Computed values

1. an N vacancy with added 2 F near the interface of Si3N4 on the polar faces of Al0.25Ga0.75N, 1.4 Å into the Al0.25Ga0.75N from interface 1, the metal face, (0001), of Al0.25Ga0.75N against Si3N4: DFT-HSE06 (remark: one site in one model) total spin moment in charge state +1 0.00 Bohr magnetons
2. hydrogen interstitial close to the amorphous La₂O₃/amorphous SiO₂ interface, 3.0 Å into the amorphous La2O3 from interface 2, bonded to 1 La + 1 O at charge +1, bonded to 3 La at charge -1: DFT-HSE06 (remark: one site in one model; its depth differs with its charge) total spin moment in charge state -1 0.00 Bohr magnetons, shortest bond length of the H atom, to La, charge state -1 2.267 Å, IAO atomic charge of H for the defect in charge state -1 -0.25 e
3. one Br atom on free-standing graphene with a four-atom hole (one C and its three neighbours) whose 6 rim atoms each carry one H, at the transition state for passing through: rev-vdW-DF2 on r2SCAN+rVV10 geometries magnetic moment from the integrated net spin density 1 Bohr magnetons
4. H interstitial near the HfO₂/GaN(0001) interface, 4.6 Å into the amorphous HfO2 from interface 2, the N face, (000-1), of GaN against HfO2, bonded to 1 O at charge +1, bonded to 3 Hf at charge -1: DFT-HSE06 (remark: one site in one model; the H stays a proton, with its electrons on the stack's own atoms) total spin moment in charge state 0 1 Bohr magnetons, shortest bond length of the H atom, to O, charge state 0 0.971 Å, IAO atomic charge of H for the defect in charge state 0 0.37 e, peak single-atom spin from Hirshfeld population analysis, on Hf, in the 0 charge state 0.28 Bohr magnetons